Calculated properties

crystal & system & theory & remark & result \\
\hline
Si-Si scission by HCl(aq) (Si model cluster: Si(SiH$_{3}$)(OH)$_{2}$-SiH$_{3}$) & adduct-free direct pathway, 1 M etchant as a preformed complex, 3 added explicit waters & ωB97M-V/C-PCM//B3LYP-D4 & this method missed its lab check; the change with temperature is unreliable & log10 of the per-bond transition state theory rate in s⁻¹ at 80 °C with 1 M preformed etchant complex -5.2 \\
the aqueous cleavage of the Al-O bond of Al(OH)2(H2O)-OSi(OH)3 (a cluster model of a silicate of Al) by HO2⁻ (keeping its O-O bond) & 3 further explicit waters, etchant at 1 mol/L, a path on which the metal first binds the new group & PBE0-D3(BJ)/SMD//B3LYP-D4 & this method missed its lab check; the change with temperature is unreliable; the metal has fewer neighbors than in many solids, so may react far more easily than its film; the metal may hold too few waters; ωB97M-V's barriers on metals are below measured ones; forms with a further bridge, which can be much lower, were left out & log10 of the pseudo-first-order Eyring rate constant per bond in s⁻¹ at 80 °C and 1 mol/L etchant 2.6 \\
the aqueous cleavage of the Si-O bond of Si(OH)3-OSiH3 (a cluster model of SiO2) by two HF & 3 further explicit waters, etchant at 1 mol/L, its parts already together, associative path & DLPNO-CCSD(T)/CBS//B3LYP-D4 plus ωB97M-V/SMD solvation & this method missed its lab check; the change with temperature is unreliable & log10 of the per-bond transition state theory rate in s⁻¹ at 80 °C with 1 M preformed etchant complex 1.3 \\
aqueous-phase hydrolysis of the Ga-N linkage by H$_{3}$O⁺ in the Ga(OH)$_{2}$(H$_{2}$O)-NHGa(OH)$_{2}$(H$_{2}$O) cluster representing GaN & 3 extra explicit H2O, [etchant] = 1 M, hydrolysis pathway & PBE0-D3(BJ)/SMD//B3LYP-D4 & this method missed its lab check; the change with temperature is unreliable; the metal has fewer neighbors than in many solids, so may react far more easily than its film; the metal may hold too few waters; ωB97M-V's barriers on metals are below measured ones; forms with a further bridge, which can be much lower, were left out & log10 of the pseudo-first-order Eyring rate constant per bond in s⁻¹ at 80 °C and 1 mol/L etchant 3.9; log10 of the pseudo-first-order Eyring rate constant per bond in s⁻¹ at 160 °C and 1 mol/L etchant 5.0 \\
ethylenediamine-assisted hydrolysis of the Si–C bond in the low-k organosilicate cluster model SiF$_{3}$–CH$_{3}$ in aqueous solution & with 3 extra explicit water molecules and 1 M etchant, via an associative route & PBE0-D3(BJ)/SMD//B3LYP-D4 & this method missed its lab check; the change with temperature is unreliable & log10 of the pseudo-first-order Eyring rate constant per bond in s⁻¹ at 80 °C and 1 mol/L etchant -7.7 \\
aqueous-phase Br$_{2}$ oxidation of the Si(OH)$_{3}$-SiH$_{3}$ cluster model of Si at its Si-Si bond & oxidation by a one-step mechanism, 1 mol dm⁻³ etchant, 3 explicit water molecules added & PBE0-D3(BJ)/SMD//B3LYP-D4 & this method missed its lab check; the change with temperature is unreliable & log10 of the pseudo-first-order Eyring rate constant per bond in s⁻¹ at 80 °C and 1 mol/L etchant 3.1 \\
aqueous cleavage of the Si-O bond of Si(CH2NH2)(OH)2-OSiH3 (a cluster model of a low-k film or a silane's monolayer) by HF & with 3 extra explicit water molecules and 1 M etchant, via an associative route & LC-ωPBE-D3(BJ)/SMD//B3LYP-D4 & this method missed its lab check; the change with temperature is unreliable & log10 of the pseudo-first-order Eyring rate constant per bond in s⁻¹ at 80 °C and 1 mol/L etchant 4.7 \\
the aqueous cleavage of the Si-N bond of Si(NHSiH3)(OH)2-NHSiH3 (a cluster model of silicon nitride) by HF2⁻ & 3 further explicit waters, etchant at 1 mol/L, associative path & r2SCAN-D4/SMD//B3LYP-D4 & this method missed its lab check; the change with temperature is unreliable; ωB97M-V's Si-N barriers are far below those from measured etch rates & log10 of the pseudo-first-order Eyring rate constant per bond in s⁻¹ at 80 °C and 1 mol/L etchant 4.0 \\
aqueous-phase scission of the silicon–oxygen bond in Si(OSiH$_{3}$)$_{3}$-OSiH$_{3}$ (a molecular model for SiO$_{2}$) by H$_{3}$PO$_{4}$ & with 3 extra explicit water molecules and 1 M etchant, via an associative route & LC-ωPBE-D3(BJ)/SMD//B3LYP-D4 & this method missed its lab check; the change with temperature is unreliable & log10 of the pseudo-first-order Eyring rate constant per bond in s⁻¹ at 80 °C and 1 mol/L etchant -0.2; log10 of the pseudo-first-order Eyring rate constant per bond in s⁻¹ at 160 °C and 1 mol/L etchant 0.0 \\
reaction of the SiGe model cluster SiH$_{2}$(GeH$_{3}$)-GeH$_{3}$ with HF$_{2}$⁻ and NH$_{4}$⁺ in water that breaks the Si–Ge bond & associative reaction path, 1 M etchant as a preformed complex, 3 added explicit waters & PBE0-D3(BJ)/SMD//B3LYP-D4 & this method missed its lab check; the change with temperature is unreliable; rough, as its top isn't a saddle; ωB97M-V's barriers for Ge and SiGe are far above those from measured etch rates & log10 of the per-bond transition state theory rate in s⁻¹ at 80 °C with 1 M preformed etchant complex -2.4 \\
cleavage of the Si–N bond in the silicon nitride model cluster Si(NH$_{2}$)$_{3}$-NHSiH$_{3}$ by aqueous HF$_{2}$⁻ in the presence of NH$_{4}$⁺ & associative reaction path, 1 M etchant as a preformed complex, 3 added explicit waters & r2SCAN-D4/SMD//B3LYP-D4 & this method missed its lab check; the change with temperature is unreliable; probably overstates the barrier, as another protonated group would leave first; ωB97M-V's Si-N barriers are far below those from measured etch rates & log10 of the per-bond transition state theory rate in s⁻¹ at 80 °C with 1 M preformed etchant complex 6.9 \\
hydrolytic cleavage of the B–F bond of [BF$_{3}$–F]⁻ by aqueous acid (H$_{3}$O⁺) & with 3 extra water molecules treated explicitly, 1 mol L⁻¹ etchant, direct pathway involving no adduct & DLPNO-CCSD(T)/CBS//B3LYP-D4 plus ωB97M-V/SMD solvation & this method missed its lab check; the change with temperature is unreliable & log10 of the pseudo-first-order Eyring rate constant per bond in s⁻¹ at 80 °C and 1 mol/L etchant -5.7; log10 of the pseudo-first-order Eyring rate constant per bond in s⁻¹ at 160 °C and 1 mol/L etchant -3.5 \\
aqueous cleavage of the Si-N bond of SiCl(OH)2-NHSiH3 (a cluster model of nitride with leftover Cl) by water & microsolvated by 3 additional waters, in pure water, associative channel & ωB97M-V/C-PCM//B3LYP-D4 & this method missed its lab check; the change with temperature is unreliable; ωB97M-V's Si-N barriers are far below those from measured etch rates & log10 of the pseudo-first-order Eyring rate constant per bond in s⁻¹ at 80 °C in pure water 2.4; log10 of the pseudo-first-order Eyring rate constant per bond in s⁻¹ at 160 °C in pure water 2.5 \\
water-induced Ge–H bond scission in the Ge(GeH$_{3}$)$_{2}$F–H cluster model of Ge in aqueous media & microsolvated by 3 additional waters, in pure water, associative channel & LC-ωPBE-D3(BJ)/SMD//B3LYP-D4 & this method missed its lab check; the change with temperature is unreliable; ωB97M-V's barriers for Ge and SiGe are far above those from measured etch rates & log10 of the pseudo-first-order Eyring rate constant per bond in s⁻¹ at 80 °C in pure water -9.1; log10 of the pseudo-first-order Eyring rate constant per bond in s⁻¹ at 160 °C in pure water -6.6 \\
H$_{3}$O⁺-assisted hydrolytic Si–C bond rupture in aqueous medium (Si(OH)$_{3}$-CH$_{2}$SiH$_{3}$ cluster for SiC or SiCO) & no further explicit waters, etchant at 1 mol/L, direct path with no adduct & r2SCAN-D4/SMD//B3LYP-D4 & this method missed its lab check; the change with temperature is unreliable; with so few waters the separated reactants lie too high, so the etchant seems too reactive & log10 of the pseudo-first-order Eyring rate constant per bond in s⁻¹ at 80 °C and 1 mol/L etchant -4.0; log10 of the pseudo-first-order Eyring rate constant per bond in s⁻¹ at 160 °C and 1 mol/L etchant -1.5 \\
the aqueous cleavage of the Ge-Ge bond of GeH(OH)2-GeH3 (a cluster model of germanium) by OH⁻ & 3 further explicit waters, etchant at 1 mol/L, associative path & LC-ωPBE-D3(BJ)/SMD//B3LYP-D4 & this method missed its lab check; the change with temperature is unreliable; ωB97M-V's barriers for Ge and SiGe are far above those from measured etch rates & log10 of the pseudo-first-order Eyring rate constant per bond in s⁻¹ at 80 °C and 1 mol/L etchant -1.6 \\
aqueous-phase scission of the silicon–oxygen bond in Si(OH)$_{2}$F-OSi(OH)$_{3}$ (a molecular model for SiO$_{2}$) by HF & with 3 extra explicit water molecules and 1 M etchant, via an associative route & DLPNO-CCSD(T)/CBS//B3LYP-D4 plus ωB97M-V/SMD solvation & this method missed its lab check; the change with temperature is unreliable & log10 of the pseudo-first-order Eyring rate constant per bond in s⁻¹ at 80 °C and 1 mol/L etchant 4.0 \\
H$_{3}$O⁺-promoted Si–N hydrolysis of the hydrogen-rich nitride or polysilazane cluster model SiH$_{2}$(NH$_{2}$)-NHSiH$_{3}$ in water & with 3 extra explicit water molecules and 1 M etchant, via an associative route & ωB97M-V/C-PCM//B3LYP-D4 & this method missed its lab check; the change with temperature is unreliable; probably overstates the barrier, as another protonated group would leave first; rough, as its top isn't a saddle; ωB97M-V's Si-N barriers are far below those from measured etch rates & log10 of the pseudo-first-order Eyring rate constant per bond in s⁻¹ at 80 °C and 1 mol/L etchant 9.2; log10 of the pseudo-first-order Eyring rate constant per bond in s⁻¹ at 160 °C and 1 mol/L etchant 9.9 \\
Ge–Si bond oxidation in GeH$_{2}$(SiH$_{3}$)-SiH$_{3}$ (SiGe model cluster) by aqueous ClO⁻ & oxidation by a one-step mechanism, 1 mol dm⁻³ etchant, 3 explicit water molecules added & r2SCAN-D4/SMD//B3LYP-D4 & this method missed its lab check; the change with temperature is unreliable; ωB97M-V's barriers for Ge and SiGe are far above those from measured etch rates & log10 of the pseudo-first-order Eyring rate constant per bond in s⁻¹ at 80 °C and 1 mol/L etchant 6.9 \\
aqueous cleavage of the Si-N bond of Si(NH2)3-NH2 (a cluster model of silicon nitride) by HO2⁻ (keeping its O-O bond) & with 3 extra explicit water molecules and 1 M etchant, via an associative route & LC-ωPBE-D3(BJ)/SMD//B3LYP-D4 & this method missed its lab check; the change with temperature is unreliable; ωB97M-V's Si-N barriers are far below those from measured etch rates & log10 of the pseudo-first-order Eyring rate constant per bond in s⁻¹ at 80 °C and 1 mol/L etchant 3.8 \\
Si-H scission by HF$_{2}$⁻ (aq., Si(GeH$_{3}$)(SiH$_{3}$)(OH)-H cluster for SiGe) & with 3 extra explicit water molecules and 1 M etchant, via an associative route & PBE0-D3(BJ)/SMD//B3LYP-D4 & this method missed its lab check; the change with temperature is unreliable & log10 of the pseudo-first-order Eyring rate constant per bond in s⁻¹ at 80 °C and 1 mol/L etchant 3.5 \\
the aqueous cleavage of the Si-C bond of SiF3-CH2SiH3 (a cluster model of SiC or SiCO) by HF & 3 further explicit waters, etchant at 1 mol/L, associative path & PBE0-D3(BJ)/SMD//B3LYP-D4 & this method missed its lab check; the change with temperature is unreliable & log10 of the pseudo-first-order Eyring rate constant per bond in s⁻¹ at 80 °C and 1 mol/L etchant -9.2 \\
aqueous cleavage of the Zn-O bond of Zn(OH)(H2O)2-OZn(OH)(H2O)2 (a cluster model of an oxide of In, Ga, Zn or Sn, such as IGZO or ITO) by F⁻ & 3 added explicit waters, c(etchant) = 1 mol/L, via initial addition of the new group to the metal & r2SCAN-D4/SMD//B3LYP-D4 & this method missed its lab check; the change with temperature is unreliable; the metal has fewer neighbors than in many solids, so may react far more easily than its film; the metal may hold too few waters; ωB97M-V's barriers on metals are below measured ones; forms with a further bridge, which can be much lower, were left out & log10 of the pseudo-first-order Eyring rate constant per bond in s⁻¹ at 80 °C and 1 mol/L etchant 8.6 \\
In–O bond cleavage in the indium silicate cluster model [In(OH)$_{3}$–OSi(OH)$_{3}$]⁻ by aqueous HF & 3 added explicit waters, c(etchant) = 1 mol/L, via initial addition of the new group to the metal & r2SCAN-D4/SMD//B3LYP-D4 & this method missed its lab check; the change with temperature is unreliable; the metal has fewer neighbors than in many solids, so may react far more easily than its film; the metal may hold too few waters; ωB97M-V's barriers on metals are below measured ones; forms with a further bridge, which can be much lower, were left out & log10 of the pseudo-first-order Eyring rate constant per bond in s⁻¹ at 80 °C and 1 mol/L etchant 7.8 \\